According to r2SCAN with HSE06 band edges, a selenium-on-zinc antisite in ZnBeSe<sub>2</sub> (I-42d) has a (+2/+1) CTL above the VBM of 0.21 eV, a (+2/+1) CTL below the CBM of 3.40 eV, a (+1/0) CTL above the VBM of 0.78 eV, a donor ionization energy (+1/0) of 2.83 eV, an acceptor ionization energy (0/-1) of 2.08 eV and a (0/-1) CTL below the CBM of 1.53 eV. According to r2SCAN, the (101) surface plane of TiRh<sub>4</sub>In<sub>3</sub> (I4/mmm) (top layer a half layer of In, then Rh) has an isotropic part of the surface stress tensor (positive for tension) of 3.5 N/m. According to r2SCAN+rVV10, the (010) surface of In4Te3 (Pnnm) (ending in Te over In, In and Te) has an isotropic part of the surface stress tensor (positive for tension) of 0.4 N/m. At the r2SCAN level, the (100) surface plane of ScNb<sub>2</sub>Al<sub>4</sub> (I4/mmm) (top layer 2 Al, then ScNb<sub>2</sub>) shows an isotropic part of the surface stress tensor (positive for tension) of 3.0 N/m.